Cu2ZnPbS4 in I-42m, no. 121 / LDA (remark: doubtful: it includes the strain energy of another functional's geometry) / energy of formation -0.45 eV per atom
LaO2 in Fm-3m, no. 225 / r2SCAN / energy of formation -2.78 eV per atom
MgNi2Cl6 in C2/m, no. 12 / r2SCAN+rVV10 / energy of formation -1.49 eV per atom
BaAg2MnTe4 in I222, no. 23 / r2SCAN / energy of formation -0.63 eV per atom
ordered CrAl0.5In0.5Se3 in Cm, no. 8, FM spin arrangement / r2SCAN+rVV10 / energy of formation -0.80 eV per atom
Ag2Ga2SSe3 in P1, P1 order with 58% unlike pairs / r2SCAN / energy of formation -0.49 eV per atom
La3CuPbS7 in P63, no. 173 / LDA (remark: doubtful: it includes the strain energy of another functional's geometry) / energy of formation -1.59 eV per atom
ScAuGa in P-6m2 / r2SCAN / energy of formation -0.82 eV per atom
C22H24O4 in P-1, no. 2 / SevenNet-l3i5+D3(BJ) (machine-learned potential) / energy of formation -0.17 eV per atom
Hf3Zr2VN6 in P3m1 / r2SCAN / energy of formation -1.68 eV per atom
CuIn2AsSe2 in I-4m2 / PBEsol / energy of formation -0.32 eV per atom
Pb3CaO4 in Cmmm, no. 65 / WC / energy of formation -1.55 eV per atom